At the DFT-HSE06 level, La on Hf's site next to Zr on Hf's site in monoclinic HfO2 in P21/c (charge +1, spin 1, about C1 symmetry, nucleus: O with 1 Zr at 2.05 Å, 1 Hf at 2.22 Å, 1 O at 2.29 Å and 1 La at 2.34 Å, with the most spin) shows a p-projected spin magnetization within the atom's PAW sphere of 0.426 electrons.